Computed values

* InGaZnO4 (amorphous, low density, 5.53 g/cm³), O atom (bonded to 1 In and 3 Zn; 3.38 Å from the defect) at an O vacancy holding one H (charge +1; as H on metal; the missing O was bonded to 2 In and 1 Zn; nearest metals In at 2.1 Å, In at 2.1 Å, Zn at 2.7 Å, Zn at 3.6 Å and Zn at 3.6 Å): r2SCAN (remark: such values missed their lab check; a learned potential made the glass; the sign means little, as η is near 1) C_Q(¹⁷O) 2.79 MHz, EFG asymmetry parameter η 0.94
* low-cristobalite SiO2(101) (single-silanol coverage: 4.9 nm⁻²), band of the Si-O stretch of OH bonded to Si (mixed with the bend of OH bonded to Si; motion of the slab's own bonds; one mode per cell) at the reacting site before the step O-H* + SiMe3Cl → O-SiMe2Cl* + CH4, 1.6 nm² supercell: PBEsol average length of the stretching bonds 1.642 Å